DFT results

GeC2O6 (C222) by DFT-PBE -> lowest zone-center optical phonon frequency (negative if imaginary) -253.4 cm⁻¹, average high-frequency dielectric constant 3.189, long-wavelength index of refraction (isotropic average) 1.786
Cs2PbSnI6 (Pmc21) by DFT (LDA) -> lowest zone-center optical phonon frequency (negative if imaginary) 20.04 cm⁻¹
InGaAlAs3 (P3m1) by r2SCAN+D3(BJ) (remark: doubtful: it includes the strain energy of another functional's geometry) -> ΔH_f -0.44 eV/atom
SrFBr (P4/nmm), using the SrFCl cell parameters by DFT-PBEsol -> mean NN distance 2.664 Å, average distance from the Br site to its 13 nearest neighbors 3.261 Å
HfWO4 (P4/mmm) by AM05 -> electronic DOS in a window of about ±0.2 eV centered on the Fermi energy 0.701 states/eV per atom
Ga4Se3S (P3m1), P3m1 order with 0% unlike pairs by PBEsol+D3 (remark: doubtful: it includes the strain energy of another functional's geometry) -> ΔH_f -0.64 eV/atom
InCrF4 (P-43m) by DFT (LDA) -> volume 19.1 Å³ per atom
Li2ClF (P4/mmm), +3% strain along [100], no Poisson relaxation by PET-OMAD-S (machine-learned potential) -> lowest zone-center optical phonon frequency (negative if imaginary) -255.4 cm⁻¹
Ti2W2CoCu3 (I4mm) by MACE-MPA-0 (machine-learned potential) -> ΔH_f 0.05 eV/atom
InSbNAs (P3m1), using the InGaNAs cell parameters by DFT-HSE06 -> computed energy gap 0.00 eV
Ge3Si (P3m1), -0.75% biaxial strain in the (0001) plane by DFT-PBEsol -> energy relative to the unstrained structure 1.464 meV per atom, mean biaxial stress (tension positive) -1.437 GPa
Ge2Si5 (Cm) by DFT (LDA) -> computed lowest direct band-gap energy E_dir 0.597 eV
NiCuIn2 (P2/m) by MACE-MPA-0 (machine-learned potential) -> ΔH_f -0.10 eV/atom
cubic Laves phase CaAl2, (001) biaxial strain, ε_∥ = +3%, ε_⊥ = 0 by DFT (LDA) -> electronic DOS in a window of about ±0.2 eV centered on the Fermi energy 0.478 states/eV per atom, energy relative to the unstrained structure 16.90 meV per atom, mean biaxial stress (tension positive) 4.133 GPa
LaYNb2O8 (C2) by HSE06@PBE -> computed energy gap 5.53 eV
rock-salt KCl (Fm-3m) by DFT-PBEsol -> Voigt–Reuss–Hill shear modulus 10.24 GPa, VRH-averaged elastic modulus E 26.14 GPa, C11 45.96 GPa, C12 6.20 GPa, C44 6.35 GPa; vs experiment: shear modulus 9.4 GPa (sylvite, single crystal, 298 K), Young's modulus 24.1 GPa, C11 40.69 GPa (cubic, single crystal, 298 K), C12 6.98 GPa (B1, single crystal, 298 K, adiabatic), C44 6.42 GPa (sylvite, single crystal, bending and torsion)